| compound | symmetry | functional | result |
|---|---|---|---|
| Ca5 Mn1 O6 | #12 | DFT (r2SCAN) | magnetic moment 0.00 μB per atom |
| Ba1 N7 Si4 Y1 | #186 | Boltzmann equation in r²SCAN | share of the lattice thermal conductivity that is tunnelling between modes in r2SCAN at 300 K 2.49 %; ratio of the best direction's lattice thermal conductivity to the worst's at 300 K by the Boltzmann equation in r2SCAN 1.17; lattice thermal conductivity in its worst direction at 300 K by the Boltzmann equation in r2SCAN 9.92 W/(m K); mean width of the phonons, as a share of their frequency, in r2SCAN at 300 K 0.7 %; mean lattice thermal conductivity at 300 K by the Boltzmann equation in r2SCAN 10.47 W/(m K) |